Computed values

amorphous multicomponent oxide with In, Ga and Zn cations in a mole ratio of 1:1:2, Ga atom (bonded to 4 O; 2.46 Å from the defect) at an O vacancy holding two H (charge +2; as one H on metal and a hydroxyl; the missing O was bonded to 3 In and 1 Zn; nearest metals Zn at 1.9 Å, In at 2.0 Å, In at 2.3 Å, In at 2.9 Å and Zn at 3.7 Å) / r²SCAN (remark: not checked against measurements; a learned potential made the glass; without the cell's charged background, about 0.2 eV higher per unit of positive charge; with the core hole its sign may differ) / initial-state Ga 1s binding energy relative to the average for gallium in the defect-free film: 0.12 eV / initial-state Ga 1s core-level shift (CLS) from the same atom's binding energy in the pristine structure: 0.19 eV
amorphous multicomponent oxide with In, Ga and Zn cations in a mole ratio of 2:1:1, Ga atom (bonded to 4 O; to 5 O without the defect; 3.64 Å from the defect) at interstitial H (charge -1; as a hydroxyl; nearest metals Ga at 2.4 Å, Ga at 2.7 Å, In at 2.7 Å, Ga at 2.8 Å and Ga at 3.1 Å) / r²SCAN (remark: not checked against measurements; a learned potential made the glass; the structure isn't a minimum in HSE06; it may ionize in a larger cell; metals trap two of the electrons, and in HSE06 such forms are almost never as stable as charge +1; without the cell's charged background, about 0.2 eV higher per unit of positive charge; with the core hole its sign may differ) / initial-state Ga 1s binding energy relative to the average for gallium in the defect-free film: 0.40 eV / initial-state Ga 1s core-level shift (CLS) from the same atom's binding energy in the pristine structure: 0.43 eV
am-InGaZnO₄, Ga atom (bonded to 4 O; 3.48 Å from the defect) at an O vacancy (charge 0; the missing O was bonded to 3 In and 1 Ga; nearest metals In at 1.7 Å, In at 2.2 Å, Ga at 2.2 Å, In at 2.3 Å and Ga at 3.5 Å) / r²SCAN (remark: not checked against measurements; a learned potential made the glass; it may ionize in a larger cell; with the core hole its sign may differ) / initial-state Ga 1s binding energy relative to the average for gallium in the defect-free film: -0.03 eV / initial-state Ga 1s core-level shift (CLS) from the same atom's binding energy in the pristine structure: 0.14 eV
amorphous multicomponent oxide with In, Ga and Zn cations in a mole ratio of 3:1:2, Ga atom (bonded to 4 O; 3.91 Å from the defect) at an O vacancy holding one H (charge +1; as H on metal; the missing O was bonded to 1 In, 1 Ga and 2 Zn; nearest metals Ga at 1.7 Å, In at 2.2 Å, Zn at 2.9 Å, Zn at 3.0 Å and Zn at 3.0 Å) / r²SCAN (remark: not checked against measurements; a learned potential made the glass; includes a lasting rearrangement of the glass; without the cell's charged background, about 0.2 eV higher per unit of positive charge; with the core hole its sign may differ) / initial-state Ga 1s binding energy relative to the average for gallium in the defect-free film: -0.23 eV / initial-state Ga 1s core-level shift (CLS) from the same atom's binding energy in the pristine structure: 0.10 eV
amorphous multicomponent oxide with In, Ga and Zn cations in a mole ratio of 1:3:2, Ga atom (bonded to 4 O; 3.12 Å from the defect) at an O vacancy holding one H (charge +1; as H on metal; the missing O was bonded to 1 In and 2 Ga; nearest metals Ga at 1.8 Å, In at 2.1 Å, Ga at 2.8 Å, Ga at 3.2 Å and Ga at 3.2 Å) / r²SCAN (remark: not checked against measurements; a learned potential made the glass; without the cell's charged background, about 0.2 eV higher per unit of positive charge; with the core hole its sign may differ) / initial-state Ga 1s binding energy relative to the average for gallium in the defect-free film: 0.17 eV / initial-state Ga 1s core-level shift (CLS) from the same atom's binding energy in the pristine structure: -0.04 eV
amorphous multicomponent oxide with In, Ga and Zn cations in a mole ratio of 1:4:1, Ga atom (bonded to 5 O; 3.78 Å from the defect) at interstitial H (charge -1; as a hydroxyl; nearest metals Ga at 2.4 Å, Ga at 2.5 Å, In at 2.6 Å, Ga at 2.7 Å and In at 2.9 Å) / r²SCAN (remark: not checked against measurements; a learned potential made the glass; metals trap two of the electrons, and in HSE06 such forms are almost never as stable as charge +1; includes a lasting rearrangement of the glass; without the cell's charged background, about 0.2 eV higher per unit of positive charge; with the core hole its sign may differ) / initial-state Ga 1s binding energy relative to the average for gallium in the defect-free film: -0.35 eV / initial-state Ga 1s core-level shift (CLS) from the same atom's binding energy in the pristine structure: -0.31 eV
amorphous Ga-Zn oxide (Ga:Zn = 1:2), Ga atom (bonded to 4 O; 3.54 Å from the defect) at an O vacancy (charge +2; the missing O was bonded to 2 Ga and 2 Zn; nearest metals Ga at 2.1 Å, Zn at 2.4 Å, Zn at 2.8 Å, Ga at 3.0 Å and Zn at 3.4 Å) / r²SCAN (remark: not checked against measurements; a learned potential made the glass; includes a lasting rearrangement of the glass; without the cell's charged background, about 0.2 eV higher per unit of positive charge; with the core hole its sign may differ) / initial-state Ga 1s binding energy relative to the average for gallium in the defect-free film: -0.13 eV / initial-state Ga 1s core-level shift (CLS) from the same atom's binding energy in the pristine structure: -0.06 eV
amorphous multicomponent oxide with In, Ga and Zn cations in a mole ratio of 2:2:1, Ga atom (bonded to 4 O; 3.63 Å from the defect) at interstitial H (charge +1; as a hydroxyl; nearest metals Zn at 2.4 Å, In at 2.6 Å, In at 2.7 Å, Zn at 2.8 Å and Ga at 2.9 Å) / r²SCAN (remark: not checked against measurements; a learned potential made the glass; without the cell's charged background, about 0.2 eV higher per unit of positive charge; with the core hole its sign may differ) / initial-state Ga 1s binding energy relative to the average for gallium in the defect-free film: -0.15 eV / initial-state Ga 1s core-level shift (CLS) from the same atom's binding energy in the pristine structure: -0.07 eV
a-GaZnO (Ga:Zn = 1:1), Ga atom (with a share of the trapped electrons; neighbours O at 1.82, 1.89 and 1.90 Å; nearest metal Zn at 2.41 Å; 2.09 Å from the defect) at an O vacancy holding one H (charge -1; as H on metal; the missing O was bonded to 2 Ga and 2 Zn; nearest metals Zn at 1.9 Å, Ga at 2.1 Å, Ga at 2.1 Å, Zn at 2.2 Å and Zn at 3.2 Å) / r²SCAN (remark: not checked against measurements; a learned potential made the glass; metals trap two of the electrons, and in HSE06 such forms are almost never as stable as charge +1; without the cell's charged background, about 0.2 eV higher per unit of positive charge; with the core hole its sign may differ) / initial-state Ga 1s binding energy relative to the average for gallium in the defect-free film: -0.73 eV / initial-state Ga 1s core-level shift (CLS) from the same atom's binding energy in the pristine structure: -0.77 eV
amorphous multicomponent oxide with In, Ga and Zn cations in a mole ratio of 1:1:4, Ga atom (bonded to 4 O; to 5 O without the defect; 2.01 Å from the defect) at an O vacancy (charge 0; the missing O was bonded to 1 In, 1 Ga and 1 Zn; nearest metals In at 1.9 Å, Zn at 2.0 Å, Ga at 2.0 Å, Zn at 3.2 Å and Zn at 3.3 Å) / r²SCAN (remark: not checked against measurements; a learned potential made the glass; it may ionize in a larger cell; with the core hole its sign may differ) / initial-state Ga 1s binding energy relative to the average for gallium in the defect-free film: 0.44 eV / initial-state Ga 1s core-level shift (CLS) from the same atom's binding energy in the pristine structure: 0.47 eV
amorphous In-Ga-Zn oxide (In:Ga:Zn = 2:1:3), Ga atom (neighbours O at 1.86, 1.91, 1.96, 1.99 and 2.02 Å; nearest metal Ga at 2.94 Å), defect-free, quenched sample 1 / r²SCAN (remark: not checked against measurements; a learned potential made the glass) / initial-state Ga 1s binding energy relative to the average for gallium in the defect-free film: 0.04 eV
amorphous multicomponent oxide with In, Ga and Zn cations in a mole ratio of 1:3:6, Ga atom (neighbours O at 1.82, 1.89 and 1.90 Å; H at 1.55 Å; nearest metal Zn at 2.90 Å; 1.55 Å from the defect) at an O vacancy holding one H (charge +1; as H on metal; the missing O was bonded to 2 Ga and 1 Zn; nearest metals Ga at 1.8 Å, Zn at 2.3 Å, Ga at 2.3 Å, Zn at 3.1 Å and Ga at 3.1 Å) / r²SCAN (remark: not checked against measurements; a learned potential made the glass; without the cell's charged background, about 0.2 eV higher per unit of positive charge; with the core hole its sign may differ) / initial-state Ga 1s binding energy relative to the average for gallium in the defect-free film: 0.01 eV / initial-state Ga 1s core-level shift (CLS) from the same atom's binding energy in the pristine structure: 0.02 eV